Simulation summary

NbTi7Mg31AgN32 (P1) by r2SCANh -> average volume per atom 11.9 Å³/atom
ordered Ga0.875Al0.125P (F-43m) by r2SCAN+rVV10 -> average volume per atom 20.1 Å³/atom